Simulation summary

BeZnCd4Te6 (space group Cm) | EV93 | direction-averaged hole mass m$_h$ (harmonic mean) 0.307 m_0
monoclinic HgAlGaSe$_2$ (space group C2/m) | DFT-r2SCAN | direction-averaged hole mass m$_h$ (harmonic mean) 0.521 m_0 | arithmetic mean of the Voigt and Reuss shear moduli 10.48 GPa | E$_{VRH}$ 26.69 GPa | maximum zone-centre phonon frequency ω$_{max}$ of the modelled cell 398.8 cm⁻¹ | alloy formation enthalpy from the C2/m parent compounds HgGa$_2$Se$_2$ and HgAl$_2$Se$_2$ -16.76 meV atom⁻¹ | Poisson's ratio ν$_H$ in the Hill approximation 0.273
SrBiBS4 (space group C2/m) | WC | direction-averaged hole mass m$_h$ (harmonic mean) 0.622 m_0
orthorhombic SnSbO$_2$Cl (space group Cmcm) | DFT-r2SCAN (remark: doubtful) | direction-averaged hole mass m$_h$ (harmonic mean) 0.865 m_0
BaSrCu2O8 (space group P1) | LDA+U (remark: doubtful) | direction-averaged hole mass m$_h$ (harmonic mean) 2.670 m_0
cubic BaCaScTaO$_6$ (space group F$\bar{4}$3m) | HLE16 (remark: doubtful) | direction-averaged hole mass m$_h$ (harmonic mean) 1.677 m_0
triclinic Al$_3$InGa$_6$P$_{10}$ (space group P1) | DFT-HSE06 | direction-averaged hole mass m$_h$ (harmonic mean) 0.263 m_0 | alloy formation enthalpy from the Imm2 parent compounds In$_2$Ga$_3$P$_5$ and Al$_2$Ga$_3$P$_5$ 0.691 meV atom⁻¹
rhombohedral ordered GeSe$_{0.5}$Te$_{0.5}$ (space group R3m) | DFT-PBEsol | direction-averaged hole mass m$_h$ (harmonic mean) 0.093 m_0
orthorhombic Ag$_2$TlAsS$_4$ (space group I222) | DFT-r2SCAN | direction-averaged hole mass m$_h$ (harmonic mean) 0.464 m_0
ZnCPN (space group Fdd2) | DFT-PBEsol | direction-averaged hole mass m$_h$ (harmonic mean) 1.290 m_0
Zn2Sn2P2BiSb (space group P1) | DFT-HSE06 | direction-averaged hole mass m$_h$ (harmonic mean) 0.117 m_0 | alloy formation enthalpy from the Cc parent compounds ZnSnPSb and ZnSnPBi 0.996 meV atom⁻¹
trigonal KLiPdCl$_6$ (space group P312) | DFT (LDA) | direction-averaged hole mass m$_h$ (harmonic mean) 3.490 m_0 | arithmetic mean of the Voigt and Reuss shear moduli 7.75 GPa | E$_{VRH}$ 20.90 GPa | elastic stiffness c11 37.72 GPa | elastic stiffness c12 19.39 GPa
ZrPd2O6 (space group P-31m) | AM05 | direction-averaged hole mass m$_h$ (harmonic mean) 1.388 m_0
chalcopyrite BeGeAs$_2$ | DFT (LDA) | direction-averaged hole mass m$_h$ (harmonic mean) 0.162 m_0
In2Al3Sb5 (space group I-4m2) | r2SCAN+SOC | direction-averaged hole mass m$_h$ (harmonic mean) 0.125 m_0
triclinic Mg$_4$Sn$_3$GeN$_8$ (space group P1) | DFT-PBEsol | direction-averaged hole mass m$_h$ (harmonic mean) 0.460 m_0 | alloy formation enthalpy from the Pna21 parent compounds MgGeN$_2$ and MgSnN$_2$ 8.710 meV atom⁻¹
monoclinic Rb$_2$CaZn$_2$Se$_2$S$_2$ (space group Cm) | DFT (LDA) (remark: doubtful) | direction-averaged hole mass m$_h$ (harmonic mean) 0.726 m_0
monoclinic Ba$_3$Sr$_2$CaO$_6$ (space group C2) | DFT-PBEsol | direction-averaged hole mass m$_h$ (harmonic mean) 2.154 m_0 | alloy formation enthalpy from the C2/m parent compounds Sr$_5$CaO$_6$ and Ba$_5$CaO$_6$ 14.45 meV atom⁻¹
ScAlCl6 (space group R3) | LAK | direction-averaged hole mass m$_h$ (harmonic mean) 2.031 m_0
monoclinic Cs$_2$SrSn$_2$S$_4$ (space group C2/m) | DFT-PBEsol | direction-averaged hole mass m$_h$ (harmonic mean) 0.593 m_0 | arithmetic mean of the Voigt and Reuss shear moduli 10.19 GPa | E$_{VRH}$ 26.77 GPa | Poisson's ratio ν$_H$ in the Hill approximation 0.314 | v$_L$ (polycrystal) 2.967 km s⁻¹
monoclinic Sb$_4$Sc$_3$BiSe$_6$Te$_6$ (space group Pm) | rev-vdW-DF2 | direction-averaged hole mass m$_h$ (harmonic mean) 0.787 m_0 | alloy formation enthalpy from the R3m parent compounds Sb$_2$Sc$_2$Se$_3$Te$_3$ and Sb$_2$Bi$_2$Se$_3$Te$_3$ 12.80 meV atom⁻¹
triclinic SrBi$_2$HfS$_5$O (space group P1) | DFT-r2SCAN | direction-averaged hole mass m$_h$ (harmonic mean) 0.855 m_0 | alloy formation enthalpy from the R3 parent compounds SrBi$_2$HfO$_6$ and SrBi$_2$HfS$_6$ -16.26 meV atom⁻¹
monoclinic K$_3$RbAuBr$_2$Cl (space group Pm) | DFT-PBEsol (remark: doubtful) | direction-averaged hole mass m$_h$ (harmonic mean) 2.035 m_0
BeZnS2 (space group Pmn21) | DFT (LDA) (remark: doubtful) | direction-averaged hole mass m$_h$ (harmonic mean) 0.727 m_0